DFT results

bare Ge(100) in the p(2×2) buckled-dimer reconstruction, surface Ge atom (bonded to 3 Ge, and to Mg of the adsorbate; 0.3 Å below the adsorbate-free surface's top heavy atom) beside intact adsorbed MgCp2, coverage 0.78 × 10¹⁴ cm⁻² by r2SCAN+rVV10 (remark: partly dissociated, with a bond stretched by over 18%) => minimum bond distance r$_{min}$(Ge–Ge) 2.46 Å, upper end of the Ge–Ge bond-length range 2.49 Å, substrate–adsorbate bond distance d(Ge–Mg) 2.57 Å